DFT results

Y2SeH4 (R-3m) | HSE06 | me* 0.51 m_e
Ga5As3Se3 (Pmm2) | HLE17 | me* 0.11 m_e